Simulation summary

r2SCAN with spin-orbit coupling run on ilmenite-type TlSbO3 finished: spin splitting at the conduction edge in r2SCAN = 0.000 meV, spin splitting at the valence edge in r2SCAN = 0.000 meV, linear coefficient of the conduction edge's spin splitting in r2SCAN = 0.00 eV Å, linear coefficient of the valence edge's spin splitting in r2SCAN = 0.00 eV Å, valley splitting of the valence edge in r2SCAN = 0.000 meV
r2SCAN with spin-orbit coupling run on ordered KNa1.5Li0.5Sb in P-4m2 finished: spin splitting at the conduction edge in r2SCAN = 0.000 meV, spin splitting at the valence edge in r2SCAN = 0.000 meV, split-off energy of the valence edge in r2SCAN = 0.547 eV, linear coefficient of the conduction edge's spin splitting in r2SCAN = 0.00 eV Å, linear coefficient of the valence edge's spin splitting in r2SCAN = 0.00 eV Å
r2SCAN with spin-orbit coupling run on TlBr2F in C2/m finished: spin splitting at the conduction edge in r2SCAN = 0.000 meV, spin splitting at the valence edge in r2SCAN = 0.000 meV, Rashba coefficient of the conduction edge in r2SCAN = 0.00 eV Å, Rashba coefficient of the valence edge in r2SCAN = 0.00 eV Å, valley splitting of the valence edge in r2SCAN = 0.000 meV
r2SCAN with spin-orbit coupling run on rhombohedral ZnIn2S4 in R3m finished: spin splitting at the conduction edge in r2SCAN = 0.000 meV, spin splitting at the valence edge in r2SCAN = 0.000 meV, Rashba coefficient of the conduction edge in r2SCAN = 0.01 eV Å, Rashba coefficient of the valence edge in r2SCAN = 0.00 eV Å, valley splitting of the valence edge in r2SCAN = 0.000 meV
r2SCAN with spin-orbit coupling run on half-Heusler TaIrSn finished: spin splitting at the conduction edge in r2SCAN = 0.000 meV, spin splitting at the valence edge in r2SCAN = 58 meV, Rashba coefficient of the conduction edge in r2SCAN = 0.00 eV Å, Rashba coefficient of the valence edge in r2SCAN = 0.40 eV Å, valley splitting of the valence edge in r2SCAN = 0.000 meV
r2SCAN with spin-orbit coupling run on Tl2Se (thallium selenide) in P31m finished: spin splitting at the conduction edge in r2SCAN = 25 meV, spin splitting at the valence edge in r2SCAN = 4 meV, valley splitting of the valence edge in r2SCAN = 4 meV